DFT results

a-InGaZnO (In:Ga:Zn = 2:1:2), O atom (bonded to 2 In and 2 Zn; 3.55 Å from the defect) at an O vacancy holding one H (charge +1; as H on metal; the missing O was bonded to 3 In and 1 Ga; nearest metals Ga at 1.8 Å, In at 2.4 Å, In at 2.5 Å, In at 2.5 Å and Ga at 3.6 Å) by LAK on r²SCAN geometries (remark: such values missed their lab check; a learned potential made the glass) -> electric quadrupole coupling constant C_Q of the O-17 nucleus 1.89 MHz
a-InGaZnO (In:Ga:Zn = 3:1:2), In atom (bonded to 5 O; to 6 O without the defect; 2.54 Å from the defect) at an O vacancy holding one H (charge +1; as H on metal; the missing O was bonded to 4 In; nearest metals In at 2.1 Å, In at 2.3 Å, In at 2.3 Å, In at 2.5 Å and Ga at 3.5 Å) by r2SCAN (remark: such values missed their lab check, which had only other elements; a learned potential made the glass) -> ¹¹⁵In nuclear quadrupole coupling constant (C_Q) 233 MHz, quadrupole asymmetry parameter η 0.30
clean (110) surface of Mo, reaction InMe3 → InMe2* + Me* (dissociative adsorption), 1.12 nm² simulation cell by rev-vdW-DF2//r²SCAN+rVV10 (remark: not checked against measurements; other bonds change too) -> reaction energy relative to the separated reactants -4.00 eV
gas-phase dissociative electron attachment e⁻ + Ti(MeCp)Cl3 → Ti(MeCp)Cl2 + Cl⁻ by PBE0-D3(BJ)//ωB97X-D3(BJ) (remark: not checked against measurements) -> thermodynamic energy threshold E_thr at 0 K 0.07 eV
Sc-doped polar orthorhombic ZrO2 (Pca2₁) with Sc on 18.8% of cation sites and charge-compensating vacancies on 4.69% of O sites, relaxed lattice parameters and positions (zero stress), one Zr26Sc6O61 SQS, no configurational averaging by r²SCAN+rVV10 (remark: not checked against measurements; a more distorted form of the stress-free polar phase is lower) -> B_H 194 GPa, Hill-averaged shear modulus 75 GPa
lone Ru ad-atom on Au(111) by r²SCAN+rVV10 -> nearest Au neighbor distance in the transition-state geometry of the most favorable hop 2.57 Å, z_TS − z_top(clean) for the lowest-barrier hop 1.84 Å, Bader charge in the transition state (TS) of the easiest hop 0.45 e, size of the adatom's Hirshfeld spin moment at the activated state of the easiest hop 2.81 μB
amorphous In-Ga-Zn oxide (In:Ga:Zn = 3:1:1), In atom (bonded to 6 O at 2.11 to 2.35 Å), defect-free, quenched sample 3 by r2SCAN (remark: such values missed their lab check, which had only other elements; a learned potential made the glass) -> ¹¹⁵In nuclear quadrupole coupling constant (C_Q) 168 MHz, quadrupole asymmetry parameter η 0.69
the gas-phase ion-pair formation e⁻ + NiO → Ni⁺ + O⁻ + e⁻ by r²SCAN-D4//ωB97X-D3(BJ) (remark: not checked against measurements; the double hybrid and the other functionals disagree) -> thermodynamic energy threshold E_thr at 0 K 11.08 eV
vacuum-separated Hf0.5Zr0.5O2 (100) slab containing 6 cation planes and constructed from the non-centrosymmetric orthorhombic structure (space group Pca2_1), polar axis c, Hf and Zr in alternate planes, 1×2 cell, bare, doped with 1 Ge for Hf per 51 Å² cell, dopants in the outermost cation layer at the face with the lower vacuum level before doping by r²SCAN+rVV10 (remark: this method missed its lab check; the doped film is only metastable; includes the doped film's leaving its phase with the dopants in the middle) -> segregation energy from the film's middle (negative if favorable) -0.529 eV per Ge
OH-terminated amorphous SiO2 (4.1 OH nm⁻²), reaction [C2H2N3]* + Mo(CO)6 → [C2H2N3]Mo(CO)5* + CO at a full inhibitor layer of 1,2,4-triazole (bound by triazole + OH* → C2H2N3* + H2O; 3.4 per nm²), 1.45 nm² periodic slab model by ωB97M-V//r²SCAN+rVV10 (remark: not checked against measurements; an unconfirmed saddle; one patch of a glass that a learned potential made; the slab has a lower form) -> E_TS relative to the separated reactants 0.74 eV, activation energy from the adsorbed state 1.38 eV
NH2/NH-terminated β-Si3N4(0001) (6.0 NH2 nm⁻², 6.0 NH nm⁻²), band of the scissor of NH2 bonded to Si (7 modes per cell) at the reacting site before the step N-H* + MoF6 → N-MoF5* + HF, slab model with a cell area of 1.5 nm² by r²SCAN+rVV10 (remark: not checked against measurements) -> surface-normal component of the infrared intensity per cell 220 km/mol
aqueous [Ti(C4H5NO4)(OH)2(H2O)] complex, distorted octahedral, singlet, ligand bound by 1 amine N and 2 carboxyl O; ligand, in any protonation state: iminodiacetate by B3LYP-D4/C-PCM with no outer waters -> Ti–O(carboxy) bond length, shortest 1.962 Å, longest Ti–O(carboxyl) bond length 2.000 Å, bond distance between the titanium centre and the ligand's amine N atom 2.296 Å, Ti–OH bond length 1.815 Å, Ti–O(H2O) bond length 2.133 Å
bare Cu(111), reaction RuO4 → RuO4* (between the inhibitors) at a full inhibitor layer of 1-hexyne (bound by BuCCH → C6H9* + ½ H2; 6.1 per nm²), 1.48 nm² cell by rev-vdW-DF2//r²SCAN+rVV10 (remark: not checked against measurements; the adsorbed precursor is ionized, so this holds only at about one per cell; the inhibitors move aside, over an unknown barrier; the top may be a constrained point on the way into the layer) -> activation energy from the adsorbed state 1.45 eV
non-crystalline In2O3, In atom (bonded to 6 O; 3.88 Å from the defect) at interstitial H (charge +1; as a hydroxyl; nearest metals In at 2.5 Å, In at 2.6 Å, In at 2.9 Å, In at 3.1 Å and In at 3.3 Å) by HSE06 on r²SCAN geometries (remark: such values missed their lab check, which had only other elements; a learned potential made the glass; the structure isn't a minimum in HSE06) -> ¹¹⁵In nuclear quadrupole coupling constant (C_Q) -115 MHz
amorphous InGaZnO4 (cooled at 3 K/ps), O atom (bonded to 1 In, 1 Ga and 2 Zn; 2.91 Å from the defect) at an O vacancy holding two H (charge +2; as one H on metal and a hydroxyl; the missing O was bonded to 1 In, 1 Ga and 1 Zn; nearest metals In at 2.0 Å, Ga at 2.0 Å, Zn at 2.5 Å, Zn at 2.9 Å and Ga at 2.9 Å) by r2SCAN (remark: such values missed their lab check; a learned potential made the glass) -> electric quadrupole coupling constant C_Q of the O-17 nucleus -2.65 MHz, quadrupole asymmetry parameter η 0.49
Ta(C2H4)I4* dissociation to TaI4* + C2H4* on Al3Ta(110)-Al by optB88-vdW//rev-vdW-DF2 (remark: this method puts whole depositions too far uphill) -> Δ_rE for separately adsorbed species -0.82 eV